Calculated properties

r²SCAN on r²SCAN+rVV10 geometries predicts that a surface Mo atom (bonded to 10 Mo, and to 3 O of the adsorbate; 0.1 Å below the adsorbate-free surface's top heavy atom) beside intact adsorbed RuO4 on bare Mo(110) (coverage 0.89 per nm²) (remark: partly dissociated, with a bond stretched by over 18%; at best metastable, as a reacted form is lower) has a Bader effective charge of molybdenum in the ground state of 0.68 e and a final-state Bader charge of Mo, including the core-hole charge of 0.23 e.